At the r²SCAN level, a (V_O + 2H) defect near the interface of orthorhombic HfO2(100) on an amorphous SiO2 layer (0.7 Å into the orthorhombic HfO2 from interface 1) (remark: one site in one model; a metastable level in HSE06; the same calculation in HSE06 missed its lab check) shows a thermodynamic transition level (+2/+1) with respect to the valence band maximum of orthorhombic HfO2 of 4.22 eV and a thermodynamic transition level (+1/0) with respect to the valence band maximum of orthorhombic HfO2 of 2.80 eV.